DFT results

O10P2Ti2V (space group P2_1/c, No. 14) was studied in r2SCAN+U, where its mean Bader basin volume (Ti) equals 7.1 Å³, its mean Bader basin volume (V) equals 9.9 Å³, its mean Bader basin volume (P) equals 2.7 Å³ and its mean Bader basin volume (O) equals 14.6 Å³.

BiHNa4 (space group C2/m, No. 12) was studied in HSE, where its calculated least direct gap equals 1.42 eV, its calculated band gap with spin-orbit coupling equals 0.89 eV and its calculated least direct gap with spin-orbit coupling equals 1.06 eV.

CrPt12Y3 (space group P4/mmm, No. 123) was studied in r²SCAN, where its nearest neighbours (Cr–Pt) equals 2.74 Å, its nearest neighbours (Pt–Pt) equals 2.74 Å and its nearest neighbours (Y–Pt) equals 2.87 Å.

Hf2GaAl5 (space group Pbam) was studied in r²SCAN, where its calculated band gap equals 0.00 eV.

Pd4SnTiZn2 (space group P4/mmm, No. 123) was studied in r²SCAN, where its states at Fermi level with spin-orbit coupling equals 0.61 per eV per atom.

Within r²SCAN, B2ScW (space group P2/c, No. 13) is found to have a permittivity at 633 nm (ε1) of 6.7 and a permittivity at 633 nm (ε2) of 19.

Within r2SCAN shifted to the HSE06 gap, Cr2EuNaO8 (space group I-4, No. 82) is found to have a calculated onset above band gap of 0.01 eV, an onset of direct absorption at 10 per μm of 2.60 eV, a direct absorption at 589 nm of 0.00 per μm and an efficiency of an ideal solar cell 0.5 μm thick by direct absorption of 10.8 %.

I4MnNa (space group C2/m, No. 12) was studied in r2SCAN+U+rVV10, where its sizes of spin moments (with spin-orbit coupling, Mn) equals 4.39 μB and its net spin moment (with spin-orbit coupling) equals 4.15 μB per formula unit.